Computed values

When amorphous In88Hf12 oxide is calculated with r2SCAN with HSE06's shift (remark: a learned potential made the glass), the n at 633 nm is 2.112.
When glassy B43Si30H27 (1.561 g/cm3) is calculated with r2SCAN with HSE06's shift (remark: a learned potential made the glass; this method failed a lab check: refractive index), the n at 633 nm is 2.999.
When amorphous Al38Sn35In27 oxide is calculated with r2SCAN with HSE06's shift (remark: a learned potential made the glass), the n at 633 nm is 1.936.
When amorphous In64Zn28Hf8 oxide is calculated with r2SCAN with HSE06's shift (remark: a learned potential made the glass), the n at 633 nm is 2.115.
We ran r2SCAN with HSE06's shift on amorphous Zn60Al40 oxide (remark: a learned potential made the glass) and found that its n at 633 nm is 1.834.
We ran r2SCAN with HSE06's shift on glassy 67.3In2O3–19.6Ga2O3–13.1GeO2 (mol%) (remark: a learned potential made the glass) and found that its n at 633 nm is 2.066.
When amorphous Zn69Zr19Hf12 oxide is calculated with r2SCAN with HSE06's shift (remark: a learned potential made the glass), the n at 633 nm is 2.029.
When amorphous Si54H46 at 1.951 g/cm³ is calculated with r2SCAN with HSE06's shift (remark: a learned potential made the glass; this method failed a lab check: refractive index), the n at 633 nm is 3.027.
When glassy 66.7SnO2–20Ga2O3–13.3In2O3 (mol%) is calculated with r2SCAN with HSE06's shift (remark: a learned potential made the glass), the n at 633 nm is 2.045.
We ran r2SCAN with HSE06's shift on glassy 67.4SiO2–29MgO–3.6La2O3 (mol%) (remark: a learned potential made the glass) and found that its n at 633 nm is 1.574.
When glassy 65Al2O3–21La2O3–14B2O3 (mol%) is calculated with r2SCAN with HSE06's shift (remark: a learned potential made the glass), the n at 633 nm is 1.746.
We ran r2SCAN with HSE06's shift on glassy 85.7ZnO–14.3Ga2O3 (mol%) (remark: a learned potential made the glass) and found that its n at 633 nm is 2.005.
When glassy Si55C24H21 (2.424 g/cm3) is calculated with r2SCAN with HSE06's shift (remark: a learned potential made the glass; this method failed a lab check: refractive index), the n at 633 nm is 3.255.
We ran r2SCAN with HSE06's shift on glassy Si87N7C6 (2.336 g/cm3) (remark: a learned potential made the glass; this method failed a lab check: refractive index) and found that its n at 633 nm is 4.000.
When glassy 81.8Ga2O3–9.1SnO2–9.1ZnO (mol%) is calculated with r2SCAN with HSE06's shift (remark: a learned potential made the glass), the n at 633 nm is 1.895.
When amorphous C40H40Si20 at 2.053 g/cm³ is calculated with r2SCAN with HSE06's shift (remark: a learned potential made the glass; this method failed a lab check: refractive index), the n at 633 nm is 2.206.
We ran r2SCAN with HSE06's shift on glassy 61.5SnO2–28.6ZnO–6Ga2O3–3.8In2O3 (mol%) (remark: a learned potential made the glass) and found that its n at 633 nm is 2.063.
We ran r2SCAN with HSE06's shift on glassy 80ZnO–12SnO2–8HfO2 (mol%) (remark: a learned potential made the glass) and found that its n at 633 nm is 2.055.
We ran r2SCAN with HSE06's shift on glassy B0.54Si0.38La0.08O1.147N0.362 (remark: a learned potential made the glass) and found that its n at 633 nm is 1.633.
We ran r2SCAN with HSE06's shift on amorphous Si46C44H10 at 2.535 g/cm³ (remark: a learned potential made the glass; this method failed a lab check: refractive index) and found that its n at 633 nm is 2.668.
When glassy Si36N28C20H16 (2.019 g/cm3) is calculated with r2SCAN with HSE06's shift (remark: a learned potential made the glass; this method failed a lab check: refractive index), the n at 633 nm is 1.977.
When amorphous Si53N30H17 at 2.178 g/cm³ is calculated with r2SCAN with HSE06's shift (remark: a learned potential made the glass; this method failed a lab check: refractive index), the n at 633 nm is 2.731.
When amorphous Si57La37Zn6 oxide is calculated with r2SCAN with HSE06's shift (remark: a learned potential made the glass), the n at 633 nm is 1.744.
We ran r2SCAN with HSE06's shift on amorphous In61Mg20Zn19 oxide (remark: a learned potential made the glass) and found that its n at 633 nm is 2.054.